First-principles data

We ran r2SCAN meta-GGA on the scandium niobium antimonide ScNbSb (space group Pnma, #62) and found that its reflectivity for light of wavelength 450 nm is 46 %, its reflectivity for light of wavelength 550 nm is 48 %, its reflectivity for light of wavelength 633 nm is 51 % and its reflectivity for light of wavelength 650 nm is 52 %.